Simulation summary

Sc3MnS6 (R3), Hf_Sc center (site 1 of 3), 1 in every 9 substituted by r2SCAN+rVV10 -> spin polarization near the Fermi level 98.39 %, total magnetization of the cell 13 μB, maximum spin magnetic moment on a single atom 4.301 μB
L21 MnFe2Si by GGA-PBEsol (remark: doubtful: the average over energy may be far from the value at the Fermi level itself, and can even change the other way) -> spin polarization near the Fermi level 84.15 %
Sc3CoIn2 (P4/mmm), neutral V_Sc center (12-fold site), 24-site supercell by HSE -> spin polarization near the Fermi level 12.88 %, total magnetization of the cell 4.428 μB, maximum spin magnetic moment on a single atom 1.793 μB
CrTiWN3 (P3m1), neutral O_i center, 24-site supercell by r²SCAN (remark: doubtful) -> spin polarization near the Fermi level 26.94 %, maximum spin magnetic moment on a single atom 2.829 μB
Sr2RuCoO6 (C2/m), neutral V_Co center, 40-site supercell by GGA-PBEsol (remark: doubtful: the cells may be in different spin or electronic states, so their differences needn't come from the stated change) -> spin polarization near the Fermi level 6.21 %, total magnetization of the cell 4.108 μB, maximum spin magnetic moment on a single atom 1.031 μB
CePdIn4 (Cmcm), (110) surface, 4.4 Å film by GGA-PBEsol (remark: doubtful: differences from other cells or methods may come from unequal k-meshes, smearings or other settings) -> spin polarization near the Fermi level 70.23 %
CoCu3Al4 (P4/mmm), (110) surface plane, 4.1 Å thick film by WC (remark: doubtful) -> spin polarization near the Fermi level -28.07 %
TmNi4In (F-43m), neutral Tm vacancy, 24-atom cell by HSE -> spin polarization near the Fermi level -58.67 %, maximum spin magnetic moment on a single atom 1.353 μB